Computed values

Task: estimate the revPBE result for B1 AgCl.
Answer: bulk modulus B0 33 GPa
Measurements on AgCl (Fm-3m) find a bulk modulus of 44.5 GPa (single crystal, 260 K, from single-crystal elastic constants).

Task: estimate the GGA-PBE result for CsCl-type ScCd (at p = 1 GPa).
Answer: bulk modulus B0 72 GPa

Q: What does vdW-DF give for cubic perovskite PbSnO3 [Pm-3m]?
A: The bulk modulus B0 is 130 GPa.

Task: estimate the GGA-PBEsol result for C6 Si5 Sn1 [No. 156].
Answer: bulk modulus B0 201 GPa

Q: What does GGA-PBE give for ordered AlP0.5As0.5 [No. 115] (lattice parameters set to Ga2PAs values)?
A: The bulk modulus B0 is 74 GPa.

Q: What does GGA-PBEsol give for ordered In0.5Ga0.5Bi [No. 156]?
A: The bulk modulus B0 is 38 GPa.

Task: estimate the EAM (force field) result for Co2 Fe1 Ni1 [No. 65].
Answer: bulk modulus B0 162 GPa

Task: estimate the DFT-LDA result for CsKSe [F-43m].
Answer: bulk modulus B0 18 GPa

Q: What does GGA-PBE give for spinel MgIn2O4 [No. 227]?
A: The bulk modulus B0 is 131 GPa.

Q: What does MACE-MPA-0 (machine-learned potential) give for Al2 La1 O6 Y1 [No. 164]?
A: The bulk modulus B0 is 148 GPa.

Q: What does GGA-PBEsol give for CsLaCl4 [R-3m]?
A: The bulk modulus B0 is 24 GPa.

Task: estimate the PBE+D3(BJ) result for InGaS2 [P-6m2].
Answer: bulk modulus B0 32 GPa